crystal	symmetry	method	remark	excess enthalpy over a mechanical mixture of Fm-3m TiCu₂Al and Fm-3m TiNi₂Al [meV/atom]
intermetallic Ti₂Cu₃NiAl₂	No. 224	DFT (PBEsol)	doubtful	-8.974
intermetallic Ti₄CuNi₇Al₄	No. 215	DFT (PBEsol)	doubtful	2.078
intermetallic TiCuNiAl	No. 216	DFT (PBEsol)	doubtful	-12.28